Simulation summary

Experiment gives Cu2MgSiS4 (Pmn21) a band gap of 3.2 eV (orthorhombic). According to an optimally tuned hybrid with spin-orbit coupling, wurtzite-stannite Cu$_{2}$MgSiS$_{4}$ has a calculated VBM–CBM gap of 3.48 eV.

According to DD-RSH-CAM with spin-orbit coupling, Cs$_{2}$SiSe$_{4}$ (C2/m) has an offset of the lowest direct gap above the band gap calculated with DD-RSH-CAM of 0.04 eV.

According to r2SCAN, ordered Cd$_{0.8}$Zn$_{0.2}$O (R3m) has a ΔH$_{f}$ of -1.22 eV per atom.

According to r2SCAN, the (105) face of Ti-V-Ni compound Ti$_{2}$V$_{2}$Ni (I4/mmm) (ISPIN = 1) has a work function Φ of 4.50 eV.

At the r2SCAN level, the La-Co-Sn compound La$_{3}$Co$_{2}$Sn$_{7}$ (Cmmm) shows a ΔH$_{f}$ of -0.55 eV per atom.

According to revTPSS, D022 VNi$_{3}$ has a ρ$_{calc}$ of 8.77 g/cm3 and a DOS at E$_{F}$ of 0.58 per eV per atom.

At the HSE06 level, BaSi$_{6}$ON$_{8}$ (Imm2) shows a calculated E$_{g}$ (direct) of 5.75 eV, a ρ$_{calc}$ of 3.78 g/cm3 and an E$_{compound}$ − E$_{competing}$ phases of -7 meV/atom.

At the r2SCAN+rVV10 level, the Ba-Pd-Zn compound Ba$_{2}$PdZn (Amm2) shows a ρ$_{calc}$ of 5.65 g/cm3, an E$_{coh}$ per atom of 3.04 eV per atom and a DOS at E$_{F}$ of 0.66 per eV per atom.

According to r2SCAN, with independent particles, CrB-type scandium monosilicide has an extinction coefficient k of the film at 193 nm of 2.50 and a 193 nm refractive index (RI) of the film of 1.80.

At the r2SCAN level, K5(CN2)3 (Im-3m) shows a maximum on-site magnetic moment of 0.08 μB, a spontaneous magnetization of 0.05 T, an abs(P(E$_{F}$)) of 100 % and a ferromagnetic stabilization energy relative to the lowest competing magnetic order of 11 meV per magnetic atom.

According to HSE06, Sc₂MnH₆ (Fm3̄m) has a calculated VBM–CBM gap of 0.00 eV.

At the r2SCAN level, the Pr-Y-Zn compound PrY$_{3}$Zn$_{2}$ (P4/mmm) (remark: 4f moments left out) shows a maximum on-site magnetic moment of 0.12 μB, a spontaneous magnetization of 0.00 T, an abs(P(E$_{F}$)) of 0.00 % and a ferromagnetic stabilization energy relative to the lowest competing magnetic order of -18 meV per magnetic atom.